1. SnGe3 (space group R3m): GGA-PBE density of states within about 0.4 eV of the Fermi level 0.095 states/eV per atom